Computed values

| crystal | space group | theory | result |
|---|---|---|---|
| monoclinic La(SeO3)F | P21/m | r2SCAN shifted to the HSE06 gap | refractive index at 589 nm (nearly perpendicular to the bc plane) 1.60; refractive index at 589 nm (along b) 1.73; refractive index at 589 nm (at 10° from c) 1.77 |
| tetragonal NiPdSn4 | P4/mmm | r2SCAN | permittivity at 633 nm (ε1) -12; permittivity at 633 nm (ε2) 35 |
| La2SeF4 | P42/mnm | r2SCAN | electrons per atom (filled shells, La 5d) 1.1; band centre from the valence band top (filled shells, La 5d) -3.56 eV; electrons per atom (filled shells, La 4f) 0.2; band centre from the valence band top (filled shells, La 4f) -2.75 eV; electrons per atom (filled shells, Se 4p) 4.6; band centre from the valence band top (filled shells, Se 4p) -0.87 eV |
| monoclinic C11H12O5 | Cc | r2SCAN+rVV10 | electron density of states mass 7.4 m_e; effective density of conduction states at 300 K 5e+20 per cm³; distance to the next conduction band 0.00 eV; hole mass 13 m_e; hole density of states mass 12 m_e; effective density of valence states at 300 K 1.1e+21 per cm³ |
| MgPd6Te | P4/mmm | r2SCAN | unscreened plasma energy of free electrons 2.93 eV; least unscreened plasma energy over polarisations 2.54 eV; plasmonic quality −ε1/ε2 at 633 nm 0.09; sunlight absorbed by an opaque piece 38 %; daylight through a 10 nm film 19 %; width of hyperbolic range 0.00 eV |
| monoclinic In3SnBi | P21/m | r2SCAN+rVV10 | elastic constant (C44) 15.6 GPa; elastic constant (C55) 43.3 GPa; elastic constant (C66) 16.2 GPa; elastic constant (C15) 10.7 GPa; elastic constant (C25) -22.3 GPa; elastic constant (C35) 13.3 GPa |
| orthorhombic Ca2Ag4Zn5 | Fmmm | r2SCAN | field gradient Vzz (Ca) 3.08 ×10²¹ V/m²; field gradient's asymmetry (Ca) 0.00; quadrupole coupling size (Ca) 3.03 MHz; highest NQR line (Ca) 0.650 MHz; field gradient Vzz (Ag) -6.23 ×10²¹ V/m²; field gradient's asymmetry (Ag) 0.41 |
| trigonal NiAuAs2 | P-3m1 | r2SCAN | electrons per atom (filled shells, As 4p) 3.5; band centre from the Fermi level (filled shells, As 4p) -4.11 eV |